| formula | space group | method | result |
|---|---|---|---|
| MoY<sub>2</sub>SiO<sub>8</sub> | I-4 | r2SCAN | bandgap pressure coefficient α<sub>P</sub> 17.1 meV/GPa; computed band gap volume deformation potential -2.77 eV; computed dE_g^dir/d ln V -3.51 eV; bulk modulus −V(∂P/∂V) 162 GPa |
| potassium octafluorotantalate (K<sub>3</sub>TaF<sub>8</sub>) | P6<sub>3</sub>mc | r2SCAN | bandgap pressure coefficient α<sub>P</sub> -66.8 meV/GPa; computed band gap volume deformation potential 2.18 eV; computed dE_g^dir/d ln V 2.20 eV; bulk modulus −V(∂P/∂V) 32.7 GPa |
| WLa<sub>2</sub>O<sub>6</sub> | P2/c | r2SCAN | bandgap pressure coefficient α<sub>P</sub> -1.4 meV/GPa; computed band gap volume deformation potential 0.18 eV; computed dE_g^dir/d ln V -0.02 eV; bulk modulus −V(∂P/∂V) 129 GPa |
| In3SeF7 | P3m1 | r2SCAN+rVV10 | bandgap pressure coefficient α<sub>P</sub> -134 meV/GPa; computed band gap volume deformation potential 1.41 eV; computed dE_g^dir/d ln V 0.83 eV; bulk modulus −V(∂P/∂V) 10.5 GPa |
| ilmenite-type lithium metaarsenate | - | r2SCAN | bandgap pressure coefficient α<sub>P</sub> 55.8 meV/GPa; computed band gap volume deformation potential -4.96 eV; computed dE_g^dir/d ln V -5.02 eV; bulk modulus −V(∂P/∂V) 88.8 GPa |
| Ba3CoNb2O9 | P-3m1 | r2SCAN+U | bandgap pressure coefficient α<sub>P</sub> -32.9 meV/GPa; computed band gap volume deformation potential 4.84 eV; computed dE_g^dir/d ln V 4.42 eV; fractional change in magnetic moment per fractional change in volume -0.04; bulk modulus −V(∂P/∂V) 147 GPa |
| monoclinic SrHfSi2O7 | C2 | r2SCAN | bandgap pressure coefficient α<sub>P</sub> 40.7 meV/GPa; computed band gap volume deformation potential -5.70 eV; computed dE_g^dir/d ln V -5.70 eV; bulk modulus −V(∂P/∂V) 140 GPa |
| lanthanum oxynitrate (LaO(NO<sub>3</sub>)) | Pcca | r2SCAN+rVV10 | bandgap pressure coefficient α<sub>P</sub> -64.0 meV/GPa; computed band gap volume deformation potential 4.01 eV; computed dE_g^dir/d ln V 3.87 eV; bulk modulus −V(∂P/∂V) 62.7 GPa |